{"compound": "Sc3AsS", "space_group": "Pnma", "method": "GGA-PBEsol", "net magnetic moment μ [μB/atom]": 0.00}